Computed values

crystal	case	method	remark	result
freestanding ZrO2 membrane with (001) faces and 6 cation layers, derived from the antipolar orthorhombic Pbca polymorph	planes indexed using lattice constants 10.1, 5.3, 5.1 Å, surface oxygen replaced by NH, 2 on each face of the 53 Å² cell	PBEsol on r²SCAN+rVV10 geometries	not checked against measurements; the bare film is only metastable	substitution energy relative to the clean slab, per O replaced by NH, with NH3 as reactant and H2O as by-product (negative if exothermic) 0.980 eV
a free-standing (101) film of 12 cation layers cut from polar orthorhombic (Pca21) HfO2	polar axis c, with 3 H2O taken up on each face and 1 × (H⁺ taken off on the positive face and H⁺ added on the negative face) per 36 Å² cell	PBEsol on r²SCAN+rVV10 geometries	not checked against measurements; the bare film is only metastable	H2O uptake energy per cell with respect to the clean slab (negative values favor uptake) -10.456 eV
a free-standing (101) film of 12 cation layers cut from polar orthorhombic (Pca21) Hf0.5Zr0.5O2	polar axis c, Hf and Zr in alternate planes, with 1 × (OH⁻ added on the positive face and H⁺ added on the negative face) per 37 Å² cell	LDA on r²SCAN+rVV10 geometries	not checked against measurements; the bare film is only metastable	total-energy change per pair of compensating surface charges, relative to the bare film, with H2O consumed (negative if favored) -3.769 eV